Calculated properties

Formula	Space group	Functional	Reaction energy ΔE_rxn for loss of manganese as a solid [eV per Mn atom]
orthorhombic Mn2PdPt	Cmmm, #65	r²SCAN	0.93
orthorhombic Mn2RhIr	Cmmm, #65	r²SCAN	0.80